Formula  Space group  Case  Method  Remark  Result  measured
Nb₃Cr  Fm3̄m  -  r2SCAN  -  density of electronic states g(E) within roughly 0.2 eV on either side of the Fermi level 1.242 states/eV per atom; mean Fermi velocity ⟨v_F⟩ 4.865 10⁵ m/s  -
RuPtP  -  (110) slab, ~8 Å thick  v2-sregTM  -  calculated electronic band gap 0.00 eV  -
Ti₃RuZn₂  -  (101) slab, ≈9-Å-thick layer, film plane {310} in the underlying cubic frame  WC  -  E_vac − E_F 3.26 eV  -
Mo₂Co₃Rh₃  Pm  -  MACE-MPA-0 (machine-learned potential)  -  v_t (polycrystal) 3.478 km s⁻¹; Debye temperature from elastic constants 489.5 K  -
Zr₈NO₂  P3̄m1  -  PBEsol  -  density of electronic states g(E) within roughly 0.4 eV on either side of the Fermi level 0.757 states/eV per atom; polycrystalline shear modulus in the Voigt-Reuss-Hill approximation 33.58 GPa; Young's modulus (Voigt–Reuss–Hill average) 92.89 GPa; C11 203.5 GPa; C12 163.1 GPa; C13 87.64 GPa  -
Hf₄InSn  P4/mcc  Ta on the Hf site (TaHf), substitution level 1/16  r²SCAN+rVV10  doubtful: it includes the strain energy of another functional's geometry  energy of substitution 0.66 eV  -
SnSe  Cc  -  HSE06  -  calculated electronic band gap 0.96 eV  SnSe (orthorhombic, Pnma): band gap = 0.9 eV
Bi₅SbS₃Te₆  -  Se on the Te site (SeTe) (site 2 of 6) in a sheet, substitution level 1/12  PBEsol  -  calculated largest energy gap near the Fermi level 0.695 eV; calculated energy gap between occupied and unoccupied states 0.695 eV  -